DFT results

When the reaction Ru(EtCp)2 → C14H17Ru* + H* (by C-H scission; Ru(EtCp)2 = bis(ethylcyclopentadienyl)ruthenium) at a full inhibitor layer of acetic acid (bound by AcOH → C2H3O* + O* + ½ H2; 3.9 per nm²), less one molecule per cell, on clean Mo(110) (slab cell with a surface area of 1.54 nm²) is calculated with r2SCAN+rVV10, the reacting C-H distance at the transition state is 1.62 Å, the reacting H-Mo distance at the transition state is 1.87 Å and the reacting C-Mo distance at the transition state is 2.28 Å.
We ran hybrid DFT (HSE06) on nickel adatom on free-standing single-layer 1T-PtS2 (remark: the same atoms are lower as another defect; such values missed their lab check) and found that its transition level above valence band (+1/0) is 1.55 eV, its transition level below conduction band (+1/0) is 1.14 eV, its transition level relative to the vacuum level (+1/0) is -5.47 eV, its transition level above valence band (0/-1) is 2.15 eV, its transition level below conduction band (0/-1) is 0.54 eV and its transition level relative to the vacuum level (0/-1) is -4.87 eV.
When the etch step (*O)2SiF2 + NH3(g) → (*O)SiF2(NH2) + *OH (NH3 breaking the Si-O back bond; once the site has reacted with 1 HF) on a-SiO2 with 4.1 surface OH sites per nm² (reacting Si: initial d(Si-F) = 1.57, 1.58 Å, d(Si-O) = 1.59, 1.61 Å, 1.59 Å bond broken, 1.45 nm² supercell) is calculated with HSE06-D3(BJ)//r2SCAN+rVV10 with a ωB97M-V cluster correction (remark: r2SCAN+rVV10 missed its lab check on barriers; a higher saddle may lie on the way; one patch of a glass that a learned potential made; one site of one small amorphous model; other bonds change too; the saddle covers only part of the step; the surface is metastable, as it has a lower form), the activation barrier (from the adsorbed state) is 1.53 eV, the transition-state energy (relative to the separated reactants) is 0.74 eV and the reverse barrier is 0.69 eV.
We ran DFT (r2SCAN) on a Zn atom (bonded to 4 O; 2.88 Å from the defect) at interstitial H (charge +1; as a hydroxyl; nearest metals Ga at 2.4 Å, Ga at 2.6 Å, Zn at 2.7 Å, Zn at 2.9 Å and In at 3.2 Å) in low-density amorphous InGaZnO4 (4.75 g/cm³) (remark: not checked against measurements; a learned potential made the glass; without the cell's charged background, about 0.2 eV higher per unit of positive charge; with the core hole its sign may differ) and found that its initial-state Zn 1s binding-energy shift (relative to its element's mean in the defect-free film) is 0.23 eV and its initial-state Zn 1s binding-energy shift (relative to the same atom without the defect) is 0.46 eV.
We ran PBEsol ΔSCF on r2SCAN geometries on interstitial B (B_i) in diamond (carbon) (charge +1, atom: C with 4 C at 1.40 to 1.58 Å, 2.2 Å from the defect) (remark: such values missed their lab check) and found that its core-level C 1s binding-energy shift (relative to the perfect crystal) is 1.26 eV.
We ran HSE06 on r2SCAN+rVV10 geometries on AbA/CaC/AbA/BcB-stacked 4-layer MoS2 (stacking listed bottom to top, anions in uppercase) (remark: not checked against measurements) and found that its mean electrostatic potential at layer 2's atoms minus layer 1's (from the bottom) is 56.0 mV, its mean electrostatic potential at layer 3's atoms minus layer 2's (from the bottom) is -50.5 mV and its mean electrostatic potential at layer 4's atoms minus layer 3's (from the bottom) is -56.6 mV.
We ran RPBE//rev-vdW-DF2 on the Al(C2H5)3F* + RuF4* → Al(C2H5)2F* + Ru(C2H5)F4* step on the (100) surface of RuAl with Al termination (remark: the barrier may be too low, as DFT didn't follow the whole path) and found that its activation barrier from the separately adsorbed reactants is 1.23 eV.
We ran r2SCAN + transition-state theory with a kT/h prefactor on V_O defect in the interface region of a-ZrO2 on a-SiO2 (2.7 Å into the amorphous ZrO2 from interface 1, total charge +1, reaction: H in the O vacancy → the vacancy + H on a nearby anion) (remark: one path at one site in one model; the products have a lower arrangement; not checked against measurements) and found that its log10 of the zero-point-corrected reverse rate per second (at 125 °C) is 8.9 and its log10 of the zero-point-corrected reverse rate per second (at 400 °C) is 10.8.
We ran RPBE//rev-vdW-DF2 on cubic scandium sesquioxide [Ia-3] (remark: not checked against measurements) and found that its energy of formation is -3.35 eV per atom. As measured, Sc2O3 (Ia-3) has a formation enthalpy of -1908 kJ/mol, or -3.955 eV/atom (cubic, 298 K).
We ran hybrid DFT (HSE06) on interstitial Al (Al_i) in B-ditantalum pentoxide [C2/c] (μi = μi(pure element) for every species) (remark: a lower state may be missing; not checked against measurements) and found that its formation energy with Fermi level in mid gap is -5.69 eV, its most stable charge with Fermi level in mid gap is 3 e, its formation energy with Fermi level at valence band top (charge +3) is -12.83 eV and its formation energy with Fermi level at valence band top (charge +2) is -8.57 eV.
When Ag migration by the interstitial mechanism in monoclinic HfO2 [P21/c] (path: the lowest for long-range travel within one plane, charge +2) is calculated with DFT-PBEsol (remark: a rival form or path lies close; the supercell may bias an open shell's anisotropy; not checked against measurements), the slope of the migration barrier with tensile biaxial strain in the (001) plane is -186 meV/% and the slope of the migration barrier with tensile strain under uniaxial stress along [100] is -13 meV/%.
We ran ωB97M(2)//PBE0-D3(BJ) on the gas-phase reaction GaMe2(CH2SiMe3) → GaMe2 + CH2SiMe3 (remark: not checked against measurements) and found that its bond dissociation enthalpy at 298 K is 328.5 kJ/mol.
We ran RPBE//rev-vdW-DF2 on Ti(cyclo[CCHCHCHCH])(CH3)2Cp adsorbed on Si-terminated C54-TiSi2(111) (remark: the same calculation in rev-vdW-DF2 missed its lab check) and found that its formation energy (against Ti(s), CH4(g) and H2(g)) is 14.01 eV.
We ran HSE06 (partly with r2SCAN force constants) + T-matrix and Boltzmann transport on the P vacancy in zincblende aluminum monophosphide [F-43m] (charge state +1, free-carrier scattering neglected) (remark: the same calculation in r2SCAN missed its lab check on dopants that give free carriers; the defect's scattering is probably a little low; a lower structure may have been missed; this charge state may not be the stable one; rough, as an atom is too loosely held to be harmonic) and found that its lattice thermal conductivity at 300 K (1e17 defects/cm³) is 104 W/(m K), its lattice thermal conductivity at 300 K (1e18 defects/cm³) is 98.9 W/(m K), its lattice thermal conductivity at 300 K (1e19 defects/cm³) is 75.9 W/(m K), its lattice thermal conductivity at 300 K (1e20 defects/cm³) is 34.0 W/(m K) and its lattice thermal conductivity at 300 K (1e21 defects/cm³) is 10.1 W/(m K).
When a P substitutional on N (PN) in wurtzite aluminium nitride [P6_3mc] (charge +1, spin 1/2, about C3v symmetry, nucleus: Al with 4 N at 1.86 to 1.92 Å, 4.79 Å from the atom with the most spin, mean of 3 alike) is calculated with PBEsol on HSE06 geometries (remark: the sign means little, as η is near 1), the quadrupole coupling eQVzz/h of ²⁷Al is 5.15 MHz.
When an O atom (bonded to 1 In and 2 Ga; 2.18 Å from the defect) at interstitial H (charge +1; as a hydroxyl; nearest metals Ga at 2.4 Å, Ga at 2.4 Å, Zn at 2.4 Å, Ga at 2.7 Å and Zn at 2.9 Å) in amorphous In-Ga-Zn oxide (In:Ga:Zn = 1:2:1) is calculated with HSE06 on r2SCAN geometries (remark: such values missed their lab check; a learned potential made the glass), the quadrupole coupling C_Q of ¹⁷O is 4.60 MHz.
We ran rev-vdW-DF2 on surface-bound CH2C(CH)CH on (10-11)-oriented hexagonal MoSi2 with silicon termination and found that its net Bader charge on the adsorbate is -2.29 e, its work function change on adsorption (one adsorbate per 1.07 nm²) is -0.40 eV and its highest harmonic wavenumber of the adsorbate is 3039 cm-1.
We ran B2GP-PLYP-D3(BJ)//ωB97X-D3(BJ) on the dissociation of an isolated RhI3 molecule into RhI2 and I⁻ upon capture of a free electron (remark: not checked against measurements; the double hybrid and the other functionals disagree; a ground state's spin is unsure) and found that its thermochemical threshold energy at 0 K is -0.64 eV.
We ran RPBE//rev-vdW-DF2 on a layer of adsorbed (CH3)3CN on N-terminated ε-TaN(10-11) (lateral cell area: 1.12 nm²) (remark: not checked against measurements) and found that its mean formation energy per adsorbate (0.9 per nm², against CH4(g), NH3(g) and H2(g)) is 2.44 eV, its mean formation energy per adsorbate (1.8 per nm², against CH4(g), NH3(g) and H2(g)) is 2.46 eV, its mean formation energy per adsorbate (2.7 per nm², against CH4(g), NH3(g) and H2(g)) is 2.74 eV and its mean formation energy per adsorbate (3.6 per nm², against CH4(g), NH3(g) and H2(g)) is 2.91 eV.
When the aqueous cleavage of the Ge-Si bond of Ge(GeH3)(SiH3)(OH)-SiH3 (a cluster model of SiGe) by OH⁻ (3 further explicit waters, etchant at 1 mol/L, associative path) is calculated with LC-ωPBE-D3(BJ)/SMD//B3LYP-D4 (remark: this method missed its lab check; ωB97M-V's barriers for Ge and SiGe are far above those from measured etch rates), the Gibbs energy barrier at 25 °C (largest rise from the reactants or any minimum reached first) is 99.7 kJ/mol and the log10 of the Eyring rate per bond in s⁻¹ (25 °C, 1 mol/L of etchant) is -4.7.
When the reaction of the Cl⁻ anion with MoO2(OH)–OMoO2OH (model compound for MoO3) that cleaves the Mo–O linkage in water (3 additional explicit water molecules, 1 M etchant, pathway in which the metal first binds the incoming group) is calculated with r2SCAN-D4/SMD//B3LYP-D4 (remark: this method missed its lab check; includes the metal's uptake of water; the metal may hold too few waters; forms with a further bridge, which can be much lower, were left out), the Gibbs energy of the reactant complex relative to the separated reactants (25 °C) is -35.2 kJ/mol, the Gibbs energy of the first transition state relative to the separated reactants (Mo-Cl forms, 25 °C) is -1.0 kJ/mol, the Gibbs energy of the intermediate relative to the separated reactants (with the bond whole and a new group other than water on the metal, 25 °C) is -14.5 kJ/mol and the Gibbs energy of the product complex relative to the separated reactants (25 °C) is -15.8 kJ/mol.
We ran DFT-PBEsol on the layered Ruddlesden-Popper perovskite Ba3Ti2O7 ((001) film at 0% biaxial strain, space group Fmm2, the ideal Ruddlesden-Popper cell's axes a ≤ b) (remark: the same calculation in PBEsol on the r2SCAN+rVV10 structure missed its lab check) and found that its optical permittivity along a is 5.53, its optical permittivity along b is 5.53 and its optical permittivity along c is 5.42.
We ran DFT (LDA) on HfO2 (polar orthorhombic Pca2₁) doped with Sr on 6.25% of the cation sublattice and charge-balanced by vacancies on 3.12% of O sites ((001)-oriented film, ε = +2% (biaxial), one Hf30Sr2O62 special quasirandom structure, monodomain, x1 along the long cell axis, x3 along P referenced to fluorite) (remark: not checked against measurements) and found that its elastic constant C44 is 85 GPa, its elastic constant C55 is 71 GPa and its elastic constant C66 is 98 GPa.
When an In atom (bonded to 5 O; 3.14 Å from the defect) at interstitial H (charge -1; as a hydroxyl; nearest metals Ga at 2.4 Å, Zn at 2.7 Å, Ga at 2.9 Å, In at 3.1 Å and In at 3.2 Å) in non-crystalline In–Ga–Zn oxide with [In]:[Ga]:[Zn] = 1:3:2 is calculated with DFT (r2SCAN) (remark: such values missed their lab check, which had only other elements; a learned potential made the glass; metals trap two of the electrons, and in HSE06 such forms are almost never as stable as charge +1; includes a lasting rearrangement of the glass), the quadrupole coupling C_Q of ¹¹⁵In is -284 MHz and the field-gradient asymmetry η is 0.76.
When a Ga substitutional on B (GaB) in zincblende boron monophosphide (electrically neutral, 1x10^20 defects/cc) is calculated with r2SCAN + T-matrix and Boltzmann transport (remark: this method missed its lab check), the lattice thermal conductivity at 300 K (free paths limited by boundaries to 20 nm) is 26.7 W/(m K), the lattice thermal conductivity at 300 K (free paths limited by boundaries to 100 nm) is 58.0 W/(m K) and the lattice thermal conductivity at 300 K (free paths limited by boundaries to 1000 nm) is 95.7 W/(m K).
When wz-Al0.75Sc0.25N with Zr and compensating vacancies on 6.25% and 2.08% of the cation lattice sites, respectively ((0001) film, in-plane biaxial strain +3%, a single quasi-random Al32Sc12Zr3N48 configuration) is calculated with DFT (r2SCAN) (remark: the same calculation in r2SCAN+rVV10 missed its lab check; linear only in small fields; functionals disagree widely), the electromechanical coupling kt² is 37.6 %.
When an ordered monolayer of the phosphonic acid C12H11O3P (R-PO(OH)2 → RPO3H* + H*, R = biphenyl-4-yl, H* on a surface anion) on adsorbate-free Cu2O(111) (grafting density 4.84 molecules/nm², 3 per simulation cell) is calculated with r2SCAN+rVV10 on rev-vdW-DF2 geometries (remark: not checked against measurements; a non-stoichiometric surface may be more stable; not every molecule is bonded to the surface; protons moved, so the layer isn't quite the equation's product; includes a rearrangement of the surface), the reaction energy per molecule (from the uncoated surface and the gas, negative if favourable) is -2.82 eV.
When the dissociation of gaseous HfCl3(NiPr2) into HfCl3 and NiPr2 is calculated with ωB97M-V//ωB97X-D3(BJ) (remark: not checked against measurements), the bond dissociation energy at 0 K is 4.33 eV.
When one Cu atom on free-standing monolayer 1H-TaS2 with O in place of one S of the upper face (at the transition state for passing through) is calculated with rev-vdW-DF2, the height above the sheet's mid-plane is 0.23 Å, the Bader charge of Cu is 0.33 e, the Hirshfeld moment of Cu is 0.00 μB, the net spin moment is 0 μB, the shortest Cu-O distance is 2.01 Å and the shortest Cu-S distance is 2.24 Å.
We ran DFT (LDA) on antipolar o-Hf0.5Zr0.5O2 (Pbca) with 6.25% Yb cation substitution compensated by 1.56% vacancies on the O sublattice (zero external stress, random alloy modelled by one Hf15Zr15Yb2O63 SQS) (remark: not checked against measurements) and found that its energy relative to the polar Pca21 phase is -12.5 meV per formula unit.
We ran ωB97X-D3(BJ) on gaseous HfF(NMe2)⁻ (doublet, anion of: (dimethylamido)fluorohafnium) and found that its Hf-F distance is 1.963 Å, its Hf-N distance is 2.079 Å and its F-Hf-N angle is 136 degrees.
When the ligand transfer F* + Si(CH3)4 → CH3* + SiF(CH3)3, which hands CH3 to the added Al atom (originally bonded to 5 F) on α-AlF3(01-12) with a single AlF3 ad-unit (A = 1.92 nm² per surface cell) is calculated with r2SCAN+rVV10 (remark: this method missed its lab check on barriers; a higher saddle may lie on the way; the barrier may be largely the molecule's release from another site; the product has a lower form), the overall barrier (largest rise from any state to a later one, desorption included) is 1.63 eV.